First-principles data

With r²SCAN+rVV10, we obtain for the band of the bend of OH bonded to Si (the lower in wavenumber of 2 such; one mode per cell) at the reacting site after the step O-HfI3* + H2S → O-HfI2(SH)* + HI (earlier: HfI4 binds at O-H and loses I as HI) on Q³ α-cristobalite SiO2(101) surface (4.9 SiOH nm⁻²) (supercell cross-section 1.6 nm²) (remark: such values missed their lab check in r2SCAN+rVV10; the product may have lower forms) a harmonic wavenumber of 866 cm-1.